DFT results

- trigonal Ac2SnO (space group No. 152): DFT (r2SCAN) modulus of elasticity in shear 18 GPa, elastic modulus 48 GPa
- tetragonal ThZrSb (space group No. 129): DFT (r2SCAN) modulus of elasticity in shear 40 GPa, elastic modulus 106 GPa
- tetragonal Cr3ZnN (space group No. 115): DFT (r2SCAN) modulus of elasticity in shear 81 GPa, elastic modulus 201 GPa
- orthorhombic KEuSi (space group No. 63): r2SCAN+rVV10 modulus of elasticity in shear 10 GPa, elastic modulus 25 GPa
- trigonal Ni5O8 (space group No. 152): r2SCAN+U modulus of elasticity in shear 73 GPa, elastic modulus 190 GPa
- monoclinic ScAl(BO3)2 (space group No. 13): DFT (r2SCAN) modulus of elasticity in shear 106 GPa, elastic modulus 269 GPa
- triclinic CaU2O2Cl10 (space group No. 2): r2SCAN+rVV10 modulus of elasticity in shear 7 GPa, elastic modulus 18 GPa
- La2WO6 (space group P-62c): r2SCAN+U modulus of elasticity in shear 55 GPa, elastic modulus 144 GPa
- HoErTaB6 (space group P6mm): r2SCAN+rVV10 modulus of elasticity in shear 214 GPa, elastic modulus 484 GPa
- orthorhombic Ge9Sb2 (space group No. 51): DFT (r2SCAN) modulus of elasticity in shear 30 GPa, elastic modulus 76 GPa
- trigonal Sn7H (space group No. 164): r2SCAN+rVV10 modulus of elasticity in shear 23 GPa, elastic modulus 56 GPa
- monoclinic Y2Bi2O (space group No. 12): r2SCAN+rVV10 modulus of elasticity in shear 31 GPa, elastic modulus 78 GPa
- orthorhombic TiCoB3 (space group No. 63): DFT (r2SCAN) modulus of elasticity in shear 228 GPa, elastic modulus 538 GPa
- cubic Au2MnAl (space group No. 225): DFT (r2SCAN) modulus of elasticity in shear 26 GPa, elastic modulus 74 GPa
- orthorhombic Y2RuIr (space group No. 51): DFT (r2SCAN) modulus of elasticity in shear 33 GPa, elastic modulus 89 GPa
- tetragonal IrIn3 (space group No. 136): DFT (r2SCAN) modulus of elasticity in shear 53 GPa, elastic modulus 134 GPa
- monoclinic Y2Ta2WGe4 (space group No. 14): DFT (r2SCAN) modulus of elasticity in shear 99 GPa, elastic modulus 244 GPa
- hexagonal Ag2Ga (space group No. 189): DFT (r2SCAN) modulus of elasticity in shear 29 GPa, elastic modulus 80 GPa
- BiSbO4 (space group P2/c): DFT (r2SCAN) modulus of elasticity in shear 61 GPa, elastic modulus 159 GPa
- Ti24S25 (space group C2): DFT (r2SCAN) modulus of elasticity in shear 97 GPa, elastic modulus 235 GPa
- monoclinic Zr2Ti2N3 (space group No. 12): DFT (r2SCAN) modulus of elasticity in shear 128 GPa, elastic modulus 321 GPa
- tetragonal CsMg2Rh8Ge2As3 (space group No. 123): DFT (r2SCAN) modulus of elasticity in shear 53 GPa, elastic modulus 132 GPa
- monoclinic Mg2As2O7 (space group No. 14): DFT (r2SCAN) modulus of elasticity in shear 53 GPa, elastic modulus 135 GPa
- GdCuO3 (space group R-3c): r2SCAN+U modulus of elasticity in shear 75 GPa, elastic modulus 198 GPa
- orthorhombic CsBaSb (space group No. 62): r2SCAN+rVV10 modulus of elasticity in shear 8 GPa, elastic modulus 21 GPa
- tetragonal ScFe2Ge (space group No. 139): DFT (r2SCAN) modulus of elasticity in shear 42 GPa, elastic modulus 112 GPa
- monoclinic Lu3Hf2N4 (space group No. 12): DFT (r2SCAN) modulus of elasticity in shear 128 GPa, elastic modulus 311 GPa
- triclinic BaSrAsF (space group No. 2): DFT (r2SCAN) modulus of elasticity in shear 19 GPa, elastic modulus 47 GPa
- cubic Zr3Ni3Sb4 (space group No. 220): r2SCAN+rVV10 modulus of elasticity in shear 72 GPa, elastic modulus 184 GPa
- monoclinic Rb2ZnBeFeTe4 (space group No. 15): r2SCAN+rVV10 modulus of elasticity in shear 13 GPa, elastic modulus 34 GPa
- orthorhombic Li4Ta3W4Re3N16 (space group No. 38): DFT-PBEsol modulus of elasticity in shear 183 GPa, elastic modulus 447 GPa
- orthorhombic SrZnSe2 (space group No. 62): DFT (r2SCAN) modulus of elasticity in shear 26 GPa, elastic modulus 65 GPa